ordered Mg$_{0.2}$Cd$_{0.8}$Te (space group R3m) was studied in HSE06, where its computed band gap equals 1.72 eV.

HfTi$_{2}$Ga$_{2}$ (space group P4/mbm) was studied in HISS, where its computed band gap equals 0.00 eV.